Calculated properties

When the band of the wag of GeH2 bonded to two Si (mixed with the twist of GeH2 bonded to two Si; 2 modes per cell) at the reacting site before the step H* + H* → H2(g) (with one atom from each of two neighbouring top atoms that aren't dimerised (GeH-H and GeH-H); each site atom also has an outer H) on H-passivated Si(001)-2×1 (A<sub>cell</sub> = 2.4 nm²) is calculated with r2SCAN+rVV10, the harmonic wavenumber of the band's lowest mode is 585 cm-1 and the harmonic wavenumber of the band's highest mode is 594 cm-1.
We ran r2SCAN+rVV10 on the band of the antisymmetric C-H stretch of CH3 bonded to C (2 modes per cell) at the reacting site after the step O-H* + Si(nPr)(OMe)3 → O-Si(nPr)(OMe)2* + MeOH on a-SiO<sub>2</sub> (4.1 OH/nm²) (A<sub>cell</sub> = 1.5 nm²) (remark: such values missed their lab check in r2SCAN+rVV10; one small patch, and a learned potential made the glass; the product may have lower forms) and found that its harmonic wavenumber of the band's lowest mode is 3090 cm-1 and its harmonic wavenumber of the band's highest mode is 3095 cm-1.